With DD-PBE0 on HSE06 geometries, we obtain for Mg on Si's site next to S on C's site in 4H-SiC (P63mc) (4H polytype, charge +1, spin 1/2, on the quasi-cubic site of C and the quasi-cubic site of Si, about C1 symmetry, nucleus: S with 3 Si at 2.16 to 2.17 Å and 1 Mg at 2.36 Å, part of the defect, 3.29 Å from the atom with the most spin) a ³³S quadrupolar coupling constant CQ of 12.4 MHz and an integrated spin magnetization in the atom's Voronoi volume of 0.005 electrons.
Calculations on Li on Al's site next to S on N's site in wurtzite AlN (P63mc) (charge +1, spin 1, about Cs symmetry, nucleus: S with 3 Al at 2.22 to 2.25 Å and 1 Li at 2.27 Å, part of the defect, 3.03 Å from the atom with the most spin) with DD-PBE0 on HSE06 geometries (remark: the sign means little, as η is near 1) yield a ³³S quadrupolar coupling constant CQ of -3.75 MHz.
With DD-PBE0 on HSE06 geometries, we obtain for the (C_Si–S_O) defect complex in α-quartz SiO2 (P3_221, trigonal) (charge +1, spin 1/2, about C1 symmetry, nucleus: S with 1 Si at 2.09 Å, part of the defect and with the most spin) a ³³S quadrupolar coupling constant CQ of -44.1 MHz and an integrated spin magnetization in the atom's Voronoi volume of 0.894 electrons.
Calculations on a S_O center in B1 MgO (charge +3, spin 1/2, about C1 symmetry, nucleus: S with 1 O at 1.69 Å and 6 Mg at 2.20 to 2.74 Å, part of the defect and with the most spin) with DD-PBE0 on HSE06 geometries (remark: this charge is never the stable one; the sign means little, as η is near 1) yield a ³³S quadrupolar coupling constant CQ of -50.3 MHz.